* intermetallic SrNi₂Cu₃ (Cmcm): r2SCAN meta-GGA interband imaginary permittivity ε″ at 0.5 eV 73, interband imaginary permittivity ε″ at 0.75 eV 40, interband imaginary permittivity ε″ at 1 eV 30, interband imaginary permittivity ε″ at 1.25 eV 27, interband imaginary permittivity ε″ at 1.5 eV 23, interband imaginary permittivity ε″ at 2 eV 16
* intermetallic BaPt₄In₆ (P6̄m2): r2SCAN meta-GGA interband imaginary permittivity ε″ at 0.5 eV 85, interband imaginary permittivity ε″ at 0.75 eV 71, interband imaginary permittivity ε″ at 1 eV 45, interband imaginary permittivity ε″ at 1.25 eV 30, interband imaginary permittivity ε″ at 1.5 eV 22, interband imaginary permittivity ε″ at 2 eV 15
* magnesium gallium nitride (Mg₄Ga₂N) (I4₁/amd): r2SCAN meta-GGA interband imaginary permittivity ε″ at 0.5 eV 7.7, interband imaginary permittivity ε″ at 0.75 eV 12, interband imaginary permittivity ε″ at 1 eV 15, interband imaginary permittivity ε″ at 1.25 eV 19, interband imaginary permittivity ε″ at 1.5 eV 25, interband imaginary permittivity ε″ at 2 eV 26
* silver copper tin sulfide (AgCuSn₂S₄) (Fmm2): r2SCAN meta-GGA interband imaginary permittivity ε″ at 3 eV 3.4, interband imaginary permittivity ε″ at 5 eV 8.7
* Sr2Pt4GeSb3 (P-4m2): r2SCAN meta-GGA interband imaginary permittivity ε″ at 3 eV 6.5, interband imaginary permittivity ε″ at 5 eV 7.3
* intermetallic Pd₃ZnIn₃ (R3̄m): r2SCAN meta-GGA interband imaginary permittivity ε″ at 0.5 eV 45, interband imaginary permittivity ε″ at 0.75 eV 17, interband imaginary permittivity ε″ at 1 eV 10, interband imaginary permittivity ε″ at 1.25 eV 8.3, interband imaginary permittivity ε″ at 1.5 eV 4.8, interband imaginary permittivity ε″ at 2 eV 4.3
* Ta2Ni (Fmmm): r2SCAN meta-GGA interband imaginary permittivity ε″ at 3 eV 14, interband imaginary permittivity ε″ at 5 eV 16
* La3ZrSb5 (P63/mcm): r²SCAN+rVV10 interband imaginary permittivity ε″ at 3 eV 15, interband imaginary permittivity ε″ at 5 eV 10
* UOS (P4/nmm): r2SCAN meta-GGA interband imaginary permittivity ε″ at 0.5 eV 5.4, interband imaginary permittivity ε″ at 0.75 eV 5.2, interband imaginary permittivity ε″ at 1 eV 3.9, interband imaginary permittivity ε″ at 1.25 eV 2.5, interband imaginary permittivity ε″ at 1.5 eV 3.2, interband imaginary permittivity ε″ at 2 eV 3.5
* Ba₃YSb₂O₉ (P3̄m1): r2SCAN meta-GGA interband imaginary permittivity ε″ at 3 eV 0.39, interband imaginary permittivity ε″ at 5 eV 0.65
* holmium aluminum germanide (HoAlGe) (Cmcm): r2SCAN meta-GGA interband imaginary permittivity ε″ at 0.5 eV 21, interband imaginary permittivity ε″ at 0.75 eV 21, interband imaginary permittivity ε″ at 1 eV 29, interband imaginary permittivity ε″ at 1.25 eV 25, interband imaginary permittivity ε″ at 1.5 eV 21, interband imaginary permittivity ε″ at 2 eV 23
* intermetallic CaAgGa (Pnma): r2SCAN meta-GGA interband imaginary permittivity ε″ at 0.5 eV 63, interband imaginary permittivity ε″ at 0.75 eV 40, interband imaginary permittivity ε″ at 1 eV 34, interband imaginary permittivity ε″ at 1.25 eV 20, interband imaginary permittivity ε″ at 1.5 eV 18, interband imaginary permittivity ε″ at 2 eV 19
* niobium silicide (Nb₂Si) (P6̄2m): r2SCAN meta-GGA interband imaginary permittivity ε″ at 3 eV 17, interband imaginary permittivity ε″ at 5 eV 12
* Ba₂Pt₆AsP (R3̄m): r2SCAN meta-GGA interband imaginary permittivity ε″ at 3 eV 12, interband imaginary permittivity ε″ at 5 eV 6.1
* Au4GeBi (F-43m): r2SCAN meta-GGA interband imaginary permittivity ε″ at 3 eV 22, interband imaginary permittivity ε″ at 5 eV 6.7
* intermetallic Ca₂Rh₂In (C2/c): r2SCAN meta-GGA interband imaginary permittivity ε″ at 0.5 eV 50, interband imaginary permittivity ε″ at 0.75 eV 37, interband imaginary permittivity ε″ at 1 eV 26, interband imaginary permittivity ε″ at 1.25 eV 20, interband imaginary permittivity ε″ at 1.5 eV 20, interband imaginary permittivity ε″ at 2 eV 19
* La2RuCu (Fm-3m): r2SCAN meta-GGA interband imaginary permittivity ε″ at 0.5 eV 15, interband imaginary permittivity ε″ at 0.75 eV 33, interband imaginary permittivity ε″ at 1 eV 51, interband imaginary permittivity ε″ at 1.25 eV 24, interband imaginary permittivity ε″ at 1.5 eV 23, interband imaginary permittivity ε″ at 2 eV 24
* YMg2Sn2 (P4/mmm): r2SCAN meta-GGA interband imaginary permittivity ε″ at 0.5 eV 47, interband imaginary permittivity ε″ at 0.75 eV 35, interband imaginary permittivity ε″ at 1 eV 21, interband imaginary permittivity ε″ at 1.25 eV 18, interband imaginary permittivity ε″ at 1.5 eV 22, interband imaginary permittivity ε″ at 2 eV 21
* LaNi2In3 (P6/mmm): r2SCAN meta-GGA interband imaginary permittivity ε″ at 0.5 eV 89, interband imaginary permittivity ε″ at 0.75 eV 57, interband imaginary permittivity ε″ at 1 eV 29, interband imaginary permittivity ε″ at 1.25 eV 25, interband imaginary permittivity ε″ at 1.5 eV 21, interband imaginary permittivity ε″ at 2 eV 15
* strontium rhodium arsenide (Sr₂Rh₂As) (C2/c): r2SCAN meta-GGA interband imaginary permittivity ε″ at 3 eV 9.9, interband imaginary permittivity ε″ at 5 eV 4.8
* TiWP (P-62m): r2SCAN meta-GGA interband imaginary permittivity ε″ at 0.5 eV 38, interband imaginary permittivity ε″ at 0.75 eV 33, interband imaginary permittivity ε″ at 1 eV 26, interband imaginary permittivity ε″ at 1.25 eV 27, interband imaginary permittivity ε″ at 1.5 eV 24, interband imaginary permittivity ε″ at 2 eV 33
* ordered La₃Sn₀.₅Ge₀.₅ (P4/mmm): r2SCAN meta-GGA interband imaginary permittivity ε″ at 0.5 eV 51, interband imaginary permittivity ε″ at 0.75 eV 52, interband imaginary permittivity ε″ at 1 eV 48, interband imaginary permittivity ε″ at 1.25 eV 36, interband imaginary permittivity ε″ at 1.5 eV 23, interband imaginary permittivity ε″ at 2 eV 23
* intermetallic La₂Pd₃Zn₅ (Ibam): r2SCAN meta-GGA interband imaginary permittivity ε″ at 0.5 eV 122, interband imaginary permittivity ε″ at 0.75 eV 74, interband imaginary permittivity ε″ at 1 eV 44, interband imaginary permittivity ε″ at 1.25 eV 29, interband imaginary permittivity ε″ at 1.5 eV 20, interband imaginary permittivity ε″ at 2 eV 13
* europium indium phosphide (Eu₃InP₃) (Pnma): r²SCAN+rVV10 interband imaginary permittivity ε″ at 3 eV 9.9, interband imaginary permittivity ε″ at 5 eV 10